- TaMn2Pt8 (space group C2/m): DFT-r2SCAN nearest neighbours (Mn–Pt) 2.70 Å, nearest neighbours (Pt–Pt) 2.75 Å, nearest neighbours (Ta–Pt) 2.75 Å
- Rb3VO3Se (space group P21/m): DFT-r2SCAN volume 24.1 Å³ per atom
- Th2Zn17-type Sm2Fe17N3: DFT-r2SCAN mean Bader charge (Sm) 1.64 e, mean Bader charge (Fe) 0.07 e, mean Bader charge (N) -1.51 e
- Ga2Te2Se (space group Cc, No. 9): r2SCAN+rVV10 bulk over shear modulus 1.51, longitudinal sound speed 3.27 km/s, transverse sound speed 1.94 km/s, mean sound speed 2.15 km/s, Debye temperature 207 K, minimum lattice thermal conductivity 0.42 W/(m K)
- SrPd6Al4 (space group P-6m2, No. 187): DFT-r2SCAN reflectance (450 nm) 49 %, reflectance (550 nm) 53 %, reflectance (633 nm) 58 %, reflectance (650 nm) 60 %
- CaAu2Si (space group Cmcm): DFT-r2SCAN plasma frequency 3.86 eV, rms Fermi velocity 6.41 ×10⁵ m/s, resistivity times mean free path 22.4 ×10⁻¹⁶ Ω m², lowest plasma frequency 3.69 eV, highest plasma frequency 4.14 eV, resistivity times mean free path along best axis 18.0 ×10⁻¹⁶ Ω m²
- Rb2NiTiS4 (space group P-1, No. 2): r2SCAN+rVV10 electron mass (along a) 17 m_e, electron mass (at 14° from the normal to the ac plane) 29 m_e
- Cr2(PO4)Br (space group P21/c): r2SCAN+U bulk over shear modulus 1.89, longitudinal sound speed 5.45 km/s, transverse sound speed 3.04 km/s, mean sound speed 3.38 km/s, Debye temperature 413 K, minimum lattice thermal conductivity 1.1 W/(m K)